Simulation summary

Compound; Space group; Method; E_f [eV per atom]
SnAu2Mg4; No. 166; DFT-r2SCAN; -0.39